At the r²SCAN level, LaPtZn (P-62m) shows an orbital-resolved DOS at EF for La 5d (eV⁻¹ per La atom) of 1.03, an orbital-resolved DOS at EF for La 4f (eV⁻¹ per La atom) of 0.15, an orbital-resolved DOS at EF for Pt 5d (eV⁻¹ per Pt atom) of 0.18 and an orbital-resolved DOS at EF for Zn 3d (eV⁻¹ per Zn atom) of 0.008.

According to r2SCAN+rVV10, C₁₂H₂₂Cl₂MgN₁₀O₆ (P-1) has a formation energy of -0.46 eV/atom.

At the r2SCAN+rVV10 level, Cs3Ag2I2Br3 (I4/mmm) shows an energy above hull (E_hull) of 68 meV/atom, an atomisation energy per atom of 2.88 eV/atom, a calculated density of 4.33 g cm⁻³ and a ΔEf with SOC of -1.268 eV/atom.

According to r²SCAN, Au₄In (P2₁/c) has a formation energy of -0.06 eV/atom.

According to r²SCAN, Cu₂InSe₂S (Cc) has an average volume per atom of 21.9 Å3/atom.

At the r²SCAN level, Hf₂PtP (P2₁/m) shows a formation energy of -1.22 eV/atom.

At the r²SCAN level, SrCdGe (Pnma) shows an avg. Bader vol. (Sr) of 20.1 Å3, an avg. Bader vol. (Cd) of 24.8 Å3 and an avg. Bader vol. (Ge) of 31.9 Å3.

According to r²SCAN, K₂Mn₃S₄ (P2/c) has a largest local spin moment inside an integration sphere of 4.08 Bohr magnetons.

At the r2SCAN+rVV10 level, Y3Te4 (Pbam) shows an avg. Bader vol. (Y) of 16.8 Å3 and an avg. Bader vol. (Te) of 46.0 Å3.

At the r2SCAN+rVV10 level, Ca₂SnTe₃ (Immm) shows an electron effective mass of 0.14 mₑ.

According to r2SCAN+rVV10, C₃H₇O₂N (P-1) has a hole mass 6° off [111] of 9.2 mₑ, a hole mass 16° off [11−1] of 12 mₑ and a hole mass 26° off [1−10] of 26 mₑ.

At the r²SCAN level, SrPtSeO6 (P312) shows a mean Bader charge on strontium atoms of 1.72 e, a mean Bader charge on platinum atoms of 1.66 e, a mean Bader charge on selenium atoms of 2.81 e and a mean Bader charge on oxygen atoms of -1.03 e.

According to r²SCAN, NbW₂Mo₃ (Cmmm) has a reflectance at a wavelength of 450 nm of 59 %, a reflectance at a wavelength of 550 nm of 58 %, a reflectance at a wavelength of 633 nm of 60 % and a reflectance at a wavelength of 650 nm of 60 %.

At the r2SCAN+U+rVV10 level, NaCa₂TiCl₈ (P2/m) shows a magnetization M of 0.00 Bohr magnetons per atom.

According to r²SCAN, Gd₇O₁₂ (R-3) has a magnetization M of 2.42 Bohr magnetons per atom.

According to r²SCAN, InCrO₄F (C2/m) has an EFG Vzz (In) of 2.76 ×10²¹ V/m², an EFG asymmetry (In) of 0.31, a magnitude of CQ(In) of 51.5 MHz, a highest ν_NQR(In) of 8.52 MHz, an EFG Vzz (Cr) of -1.03 ×10²¹ V/m² and an EFG asymmetry (Cr) of 0.31.

At the r2SCAN+rVV10 level, In₂RuI₈ (C2/m) shows a magnitude of CQ(Ru) of 29.2 MHz and a highest ν_NQR(Ru) of 8.29 MHz.

At the r2SCAN+rVV10 level, BiInSn₂Te₄ (I-4m2) shows a stiffness coefficient c11 of 121 GPa, a stiffness coefficient c12 of 7.9 GPa, a stiffness coefficient c13 of 6.1 GPa, a stiffness coefficient c33 of 129 GPa, a stiffness coefficient c44 of 12.5 GPa and a stiffness coefficient c66 of 10.6 GPa.

At the r2SCAN+rVV10 shifted to the HSE06 gap level, Rb₃KPo₂ (P-4m2) shows a static index of refraction (electronic only) of 1.96, an electronic part of the relative permittivity (εel) of 3.86, an index of refraction at 589 nm of 2.17, a long-wavelength refractive-index anisotropy of 0.000, a 589 nm birefringence of 0.001 and a direct absorption onset at α = 1 μm⁻¹ of 2.39 eV.

According to r2SCAN+U, Ag₂VF₆ (P2₁/c) has a hole eff. mass (8° from ab-plane normal) of 12 mₑ, a m*h,b of 21 mₑ and a hole eff. mass (8° from a) of 30 mₑ.

At the r²SCAN level, Li₄RhIn (P2₁/m) shows an EFG Vzz (Rh) of -6.30 ×10²¹ V/m², an EFG asymmetry (Rh) of 0.09, an EFG Vzz (In) of -25.8 ×10²¹ V/m², an EFG asymmetry (In) of 0.05, a magnitude of CQ(In) of 481 MHz and a highest ν_NQR(In) of 80.2 MHz.

According to HSE06, K₂BeSiSe₄ (Fddd) has a theoretical band-gap energy of 3.10 eV.

At the r²SCAN level, LiCr₂Se₄ (P2/m) shows a formation energy of -0.92 eV/atom.

According to r²SCAN, Y₅Zn₂In (I4/mcm) has a ρ × λ (worst axis) of 35.1 ×10⁻¹⁶ Ω m² and a spin polarization of the current of -17 %.

According to r²SCAN, Hf₃CuAu₂Al₃ (P-62m) has a D(EF) with spin-orbit interaction of 0.32 per eV per atom.

At the r²SCAN level, LiSrGa (I4/mmm) shows an avg. Bader vol. (Li) of 4.0 Å3, an avg. Bader vol. (Sr) of 24.8 Å3 and an avg. Bader vol. (Ga) of 50.1 Å3.

At the r²SCAN level, La₃Ag₄Zn₄ (Immm) shows an ε2 at 3 eV excluding the intraband (Drude) term of 4.7 and an ε2 at 5 eV excluding the intraband (Drude) term of 6.2.

According to r²SCAN, BaSrCu10 (Pmmm) has an orbital-resolved DOS at EF for Ba 5d (eV⁻¹ per Ba atom) of 0.93, an orbital-resolved DOS at EF for Sr 4d (eV⁻¹ per Sr atom) of 0.73 and an orbital-resolved DOS at EF for Cu 3d (eV⁻¹ per Cu atom) of 0.11.

At the r²SCAN level, NbRu₆Ga₅ (Cmmm) shows a real part of the dielectric function at 633 nm of 11 and an absorptive part ε2 of the complex permittivity for 633 nm light of 12.

At the r²SCAN level, Sr2Cu3InSn4 (P-4m2) (remark: metallic, and in good metals electrons carry most of the heat) shows a K/μ of 2.32, a longitudinal acoustic velocity of 3.76 km/s, a transverse speed of sound of 1.97 km/s, an average elastic wave velocity vm of 2.20 km/s, a Debye temp. of 229 K and a theoretical minimum κL of 0.52 W/m-K.

At the r2SCAN+rVV10 level, RbGa(NH2)4 (P4/n) shows an electron mass m* in the basal (ab) plane of 0.39 mₑ and an electron m* (∥ c) of 0.45 mₑ.

At the r²SCAN level, Y₃Pt₂CuIn₃ (P-62m) shows an average volume per atom of 21.3 Å3/atom.